Calculated properties

Task: estimate the MS2 result for a zincblende SnC(110) slab [F-43m] (hydrogen-terminated film, 5.4 Å thick).
Answer: electron affinity (EA) 2.42 eV

Q: What does GGA-PBE give for a Pb2SnTiO6(100) slab [I4/m] (thickness t = 8.5 Å)?
A: The ⟨d_NN⟩ is 2.057 Å, the height difference between the highest and lowest nuclei in the film is 8.039 Å and the shortest interatomic distance d_min is 1.743 Å.